| crystal | symmetry | case | theory | remark | result |
|---|---|---|---|---|---|
| copper (Cu) | Fm-3m | Mn–Mn solute pair (both atoms on Cu lattice sites), separated by 2.58 Å in a supercell with 108 lattice sites, nominal site-to-site distance 2.53 Å, 4 host atoms adjacent to both, local moments oppositely aligned | RPBE on rescaled r2SCAN geometries | the same calculation in r2SCAN missed its lab check on indium's pairs in Cu and Ag | binding energy (positive for attraction) 0.034 eV |
| elemental ruthenium (Ru) | P63/mmc | Ti-S complex formed by replacing two Ru atoms with one Ti and one S, separated by 2.60 Å, their lattice sites by 2.71 Å, 2 host atoms adjacent to both, 96-site supercell | r2SCAN meta-GGA | this method missed its lab check on indium's pairs in Cu and Ag | binding energy (positive for attraction) 0.199 eV |
| molybdenum (Mo) | Im-3m | H_i–S_Mo defect pair, 108-site supercell, pair separation 3.76 Å, 1 common host neighbor, H coordinated by 4 Mo | PBEsol on rescaled r2SCAN geometries | not checked against measurements | binding energy (positive for attraction) 0.076 eV |
| one Ga atom on free-standing monolayer 1H-MoSe2 with a vacancy of one Mo and three of its Se neighbours (cut from the upper face) | - | - | rev-vdW-DF2 on r2SCAN+rVV10 geometries | the same calculation in r2SCAN+rVV10 missed its lab check | binding energy at the most stable site, relative to the free atom (positive = bound) 2.90 eV; saddle-point energy for passing through, measured from the free-atom limit -2.28 eV; energy at the most stable site relative to an adatom on the pristine sheet -1.78 eV; E_TS for penetration vs. adatom on the pristine sheet -1.16 eV |
| Al | Fm-3m | Cu-F pair (Cu on Al's site and F off-centre on a vacant Al site), 108-site supercell, 4.51 Å apart, on lattice sites 4.88 Å apart, sharing 1 host neighbour, F beside 3 Al | PBEsol on rescaled r2SCAN geometries | the same calculation in r2SCAN missed its lab check on indium's pairs in Cu and Ag; may include binding to the vacancy beside F; may not be converged with the k-mesh | binding energy (positive for attraction) 0.034 eV |
| nickel monoaluminide (NiAl) | Pm-3m | Cl on one Ni site paired with O displaced from the center of a second, vacant Ni site, structure type: CsCl, supercell size: 108 sites | PBEsol on rescaled r2SCAN geometries | not checked against measurements; may include binding to the vacancy beside O; the two sharing one site, which wasn't tried, may be lower; the interaction reaches far, so further shells and periodic images may matter | binding energy of the lowest-energy configuration found (positive = attractive) 0.482 eV |
| one B atom interacting with a free-standing 1H-WS2 monolayer containing one V_S on its top face | - | - | RPBE-D3(0) on r2SCAN+rVV10 geometries | barely checked against measurements | binding energy at the most stable site (relative to the free atom, positive if bound) 4.91 eV; energy relative to an adatom on the pristine sheet, at its deepest site -2.88 eV |
| CuAl2 | I4/mcm | Mn-C pair (Mn on Cu's site and interstitial C), θ phase structure, 96-site supercell | RPBE on rescaled r2SCAN geometries | not checked against measurements; the functionals find different magnetic states | binding energy of the lowest-energy configuration found (positive = attractive) 0.336 eV |